[r2SCAN meta-GGA] Ti5Zn2Al(100) surface (I4/mmm, no. 139), 4.0 Å film: mean distance to the nearest neighbour = 2.631 Å, distance between the film's outermost nuclei = 2.044 Å, shortest distance between two atoms = 2.593 Å
[DFT (PBEsol)] RbCo3O6(010) surface (C2/m, no. 12), 4.2 Å film: mean distance to the nearest neighbour = 1.866 Å, distance between the film's outermost nuclei = 2.732 Å, shortest distance between two atoms = 1.718 Å
[r2SCAN meta-GGA] Au3Ag2In (P2/m), (001) surface, 19.2 Å film: mean distance to the nearest neighbour = 2.865 Å, distance between the film's outermost nuclei = 17.87 Å, shortest distance between two atoms = 2.838 Å
[r2SCAN meta-GGA] Mn3ReO6(010) surface (P21/c, no. 14), 10.5 Å film (remark: not the ground state; doubtful): mean distance to the nearest neighbour = 1.922 Å, distance between the film's outermost nuclei = 11.46 Å, shortest distance between two atoms = 1.690 Å
[r2SCAN meta-GGA] TiIr2In(110) surface (P4/mmm, no. 123), 6.3 Å film: mean distance to the nearest neighbour = 2.641 Å, distance between the film's outermost nuclei = 4.995 Å, shortest distance between two atoms = 2.539 Å
[r2SCAN meta-GGA] TiNbAl6(010) surface (C2/m, no. 12), 7.6 Å film: mean distance to the nearest neighbour = 2.680 Å, distance between the film's outermost nuclei = 5.785 Å, shortest distance between two atoms = 2.657 Å
[r2SCAN meta-GGA] Nb5Ga3(101) surface (I4/mcm, no. 140), 9.0 Å film: mean distance to the nearest neighbour = 2.658 Å, distance between the film's outermost nuclei = 7.524 Å, shortest distance between two atoms = 2.547 Å
[HSE06 hybrid DFT] dipotassium hexabromoosmate (K2OsBr6) (C2/m, no. 12), (110)-oriented surface, 5.9 Å film: mean distance to the nearest neighbour = 2.682 Å, distance between the film's outermost nuclei = 2.992 Å, shortest distance between two atoms = 2.475 Å
[HSE06 hybrid DFT] Cu2InAlTe4(100) surface (I-4, no. 82), 9.1 Å film: mean distance to the nearest neighbour = 2.639 Å, distance between the film's outermost nuclei = 9.022 Å, shortest distance between two atoms = 2.537 Å
[DFT (PBEsol)] BaPdAs, (11-20) surface slab, about 9 Å thick, with Co for the outermost Pd: mean distance to the nearest neighbour = 2.625 Å, height between the outermost atoms = 6.491 Å, distance from a replaced site to the nearest atom of the rest of the film = 2.252 Å
[r2SCAN meta-GGA] TiWNi2Si2(100) surface (P21/m, no. 11), 12.1 Å film: mean distance to the nearest neighbour = 2.340 Å, distance between the film's outermost nuclei = 11.30 Å, shortest distance between two atoms = 2.191 Å
[DFT (PBEsol)] Co2PtSi2, (100) surface slab, about 13 Å thick (on the ordered crystal's own axes), with Ir for the outermost Co: mean distance to the nearest neighbour = 2.359 Å, height between the outermost atoms = 11.98 Å, distance from a replaced site to the nearest atom of the rest of the film = 2.389 Å
[r2SCAN meta-GGA] VPd2NiGe2(100) surface (P21/m, no. 11), 18.6 Å film: mean distance to the nearest neighbour = 2.480 Å, distance between the film's outermost nuclei = 16.56 Å, shortest distance between two atoms = 2.365 Å
[r2SCAN meta-GGA] Au5Ag4(100) surface (I4/mmm, no. 139), 4.3 Å film: mean distance to the nearest neighbour = 2.830 Å, distance between the film's outermost nuclei = 2.813 Å, shortest distance between two atoms = 2.810 Å
[DFT (PBEsol)] Mg2LaSnGe(100) surface (I4mm, no. 107), 13.2 Å film: mean distance to the nearest neighbour = 2.819 Å, distance between the film's outermost nuclei = 11.64 Å, shortest distance between two atoms = 2.644 Å
[r2SCAN meta-GGA] CaMgPd(001) surface (Pnma, no. 62), 12.6 Å film: mean distance to the nearest neighbour = 2.788 Å, distance between the film's outermost nuclei = 11.37 Å, shortest distance between two atoms = 2.639 Å
[DFT (PBEsol)] BaCo2N2, (101) surface slab, about 8 Å thick (on the ordered crystal's own axes), with Cu for the outermost Co: mean distance to the nearest neighbour = 1.941 Å, height between the outermost atoms = 5.707 Å, distance from a replaced site to the nearest atom of the rest of the film = 1.751 Å
[r2SCAN meta-GGA] Ta6Co7 mu phase(10-11) surface, 12.3 Å film: mean distance to the nearest neighbour = 2.470 Å, distance between the film's outermost nuclei = 11.60 Å, shortest distance between two atoms = 2.335 Å
[r2SCAN meta-GGA] SrMg2Pt(11-20) surface (R3m, no. 160), 6.9 Å film: mean distance to the nearest neighbour = 2.783 Å, distance between the film's outermost nuclei = 5.808 Å, shortest distance between two atoms = 2.604 Å
[DFT (PBEsol)] TaRh, (001) film, about 11 Å thick ({0001} on the underlying hexagonal axes), with Co for the outermost Rh: mean distance to the nearest neighbour = 2.583 Å, height between the outermost atoms = 8.930 Å, distance from a replaced site to the nearest atom of the rest of the film = 2.453 Å
[DFT (PBEsol)] Sc6Zn5Sn, (010) surface slab, about 7 Å thick ({110} on the underlying cubic axes), with Mg for the outermost Sc: mean distance to the nearest neighbour = 2.844 Å, height between the outermost atoms = 5.054 Å, distance from a replaced site to the nearest atom of the rest of the film = 2.868 Å
[rVV10] NbFe2Te3 (P21/m, no. 11), 2D form, 1 layer: mean distance to the nearest neighbour = 2.624 Å, height between the outermost atoms = 4.092 Å, lattice constant a = 3.649 Å, lattice constant b = 11.01 Å
[DFT (PBEsol)] DyMoB4 (Pbam), (010) surface, 5.8 Å film: mean distance to the nearest neighbour = 1.920 Å, distance between the film's outermost nuclei = 4.183 Å, shortest distance between two atoms = 1.682 Å
[r2SCAN meta-GGA] CaY2Au3(101) surface (P4/mmm, no. 123), 10.1 Å film: mean distance to the nearest neighbour = 2.977 Å, distance between the film's outermost nuclei = 8.758 Å, shortest distance between two atoms = 2.901 Å
[r2SCAN meta-GGA] Ba5Sr2(11-20) surface (R-3m, no. 166), 6.8 Å film: mean distance to the nearest neighbour = 4.125 Å, distance between the film's outermost nuclei = 3.559 Å, shortest distance between two atoms = 3.996 Å
[r2SCAN meta-GGA] TiNbMoS6, 2D form: mean distance to the nearest neighbour = 2.422 Å, height between the outermost atoms = 3.051 Å, lattice constant a = 5.722 Å, mean distance from Ti to its 6 nearest neighbours = 2.456 Å, mean distance from Nb to its 6 nearest neighbours = 2.460 Å
[r2SCAN meta-GGA] Ta2Mo2C3(001) surface (C2/m, no. 12), 15.6 Å film: mean distance to the nearest neighbour = 2.098 Å, distance between the film's outermost nuclei = 13.82 Å, shortest distance between two atoms = 1.971 Å
[DFT (PBEsol)] GdB2 (P6/mmm), (11-20) surface, 6.5 Å film: mean distance to the nearest neighbour = 1.931 Å, distance between the film's outermost nuclei = 5.511 Å, shortest distance between two atoms = 1.572 Å
[r2SCAN meta-GGA] HfZrBi(110) surface (I4mm, no. 107), 10.6 Å film: mean distance to the nearest neighbour = 3.005 Å, distance between the film's outermost nuclei = 8.655 Å, shortest distance between two atoms = 2.960 Å
[DFT (PBEsol)] LaFe2Si, (11-20) film, about 8 Å thick (on the ordered crystal's own axes), with Ni for the outermost Fe: mean distance to the nearest neighbour = 2.415 Å, height between the outermost atoms = 6.176 Å, distance from a replaced site to the nearest atom of the rest of the film = 2.274 Å
[r2SCAN meta-GGA] WMoAl2N4(11-20) surface (P3m1, no. 156), 6.0 Å film: mean distance to the nearest neighbour = 1.867 Å, distance between the film's outermost nuclei = 5.520 Å, shortest distance between two atoms = 1.785 Å
[DFT (PBEsol)] RhNiCu2(100) surface (I-4m2, no. 119), 7.3 Å film: mean distance to the nearest neighbour = 2.472 Å, distance between the film's outermost nuclei = 5.465 Å, shortest distance between two atoms = 2.439 Å